According to DFT (r2SCAN), Fe₂Sr₂BaN₄ in No. 2 has a formation energy of -0.68 eV/atom.
At the HSE06+D3 level, Ga2TeSe in Pmma shows a formation energy of -0.52 eV/atom.